DFT results

[PBEsol] monoclinic Y₂GaVO₇ in Cm: formation energy = -2.91 eV/atom
[PBE+U] orthorhombic LiMn₂O₂F₃ in Cmcm: formation energy = -2.57 eV/atom
[rev-vdW-DF2] GeSiCSn in R3m: formation energy = 0.21 eV/atom
[PBEsol] tetragonal CrMoB₂ in I4̄m2: formation energy = -0.54 eV/atom
[SevenNet-0+D3(BJ) (machine-learned potential)] tetragonal Pb₂ZrTiO₆ in P4/mcc: formation energy = -2.43 eV/atom
[r2SCAN] monoclinic Y₃Sc₂AlN₆ in Cm: formation energy = -1.85 eV/atom
[PBE] TaNbO5 in I4mm: formation energy = -2.65 eV/atom
[PBEsol] tetragonal HgMgSeTe in P4/mmm: formation energy = -0.53 eV/atom
[PBEsol] tetragonal Sr₂TiZrO₆ in P4/mmm: formation energy = -3.30 eV/atom
[SevenNet-l3i5 (machine-learned potential)] tetragonal HfSnSi₂O₈ in I4̄m2: formation energy = -2.62 eV/atom
[r2SCAN+rVV10] monoclinic HfPbSi₄N₈ in Pm (remark: doubtful: it includes the strain energy of another functional's geometry): formation energy = -0.84 eV/atom
[SevenNet-0 (machine-learned potential)] orthorhombic Nb₂VRu₃Si₃ in Amm2: formation energy = -0.64 eV/atom
[PET-OMat-S (machine-learned potential)] HfPtSe₄, sheet: formation energy = -0.80 eV/atom
[SevenNet-0 (machine-learned potential)] monoclinic YScIn₂N₄ in Cm: formation energy = -0.80 eV/atom
[r2SCAN] tetragonal La₂ScAlO₆ in P4/mmm (remark: doubtful: it includes the strain energy of another functional's geometry): formation energy = -3.62 eV/atom
[PBEsol] orthorhombic La₃Fe₂AlO₉ in Cmmm: formation energy = -2.79 eV/atom